Calculated properties

CoIr₃Ru₃(11-20) slab (R3m), d_slab = 4.0 Å / PBEsol / work function 4.68 eV
As₃In₅P₂(100) slab (I-4m2), d_slab = 6.4 Å / HSE06 / surface energy 0.63 J/m²
GaPd₂Sc(10-10) slab (P6₃/mmc), d_slab = 11.1 Å / HSE12s / density of states within about 0.2 eV of the Fermi level 0.545 states/eV per atom
CuHf₄Rh(101) slab (P4/mmm), d_slab = 12.2 Å / r²SCAN+SOC / density of states within about 0.2 eV of the Fermi level 0.724 states/eV per atom
GeVZr (I4/mmm) / PBEsol+DMFT / largest lasting moment of a d shell in the paramagnet 0.247 μB / largest instantaneous moment of a d shell 1.881 μB / mass enhancement of the quasiparticles 1.231
Cu₂LaMg₆ (P4/mmm), cadmium on the magnesium site (site 2 of 3), on 1 of 24 sublattice sites / r²SCAN+SOC / density of states within about 0.4 eV of the Fermi level 0.500 states/eV per atom
half-Heusler TiRhSb (F-43m), Sc substituting for Ti, 1 in 8 / PBEsol (remark: doubtful) / net spin moment of the cell 0.323 μB / largest spin moment on one atom 0.037 μB
Mg₂Sb₃Sr₂ (P-1), neutral vacancy on the strontium sublattice (11-fold site), 28-atom supercell, referenced to the pure elements / r²SCAN+rVV10 (remark: doubtful: it includes the strain energy of another functional's geometry) / defect formation energy 4.47 eV
VWO4 (I41md) / PBEsol+DMFT / calculated band gap 0.00 eV
Ir₂Se₃TeZr₁₂ (P-6) / PBEsol / energy of formation -0.84 eV per atom
Ag₅Sn, thin (010)-oriented layer, approximately 9 Å thick, {110} in cubic notation / r2SCAN (remark: doubtful) / work function 3.92 eV
Al₃InSb₄(010) slab (Cm), d_slab = 8.9 Å / r2SCAN / ionization potential 5.05 eV
MgLaY (I4mm), Ca substituting for Mg, 1 in 9 / MACE-MPA-0 (machine-learned potential) / substitution energy 0.58 eV
As₂Ga₅PSb₂(100) slab (I-4m2), d_slab = 8.2 Å / SOGGA / calculated smallest direct gap 0.507 eV
GaPtZr (P6₃/mmc), neutral vacancy on the platinum sublattice, supercell size: 36 atoms / HSE06 / density of states within about 0.4 eV of the Fermi level 0.467 states/eV per atom
GeNiSiTi(100) slab (Pmn2₁), d_slab = 3.8 Å / vdW-DF-cx / density of states within about 0.2 eV of the Fermi level 0.625 states/eV per atom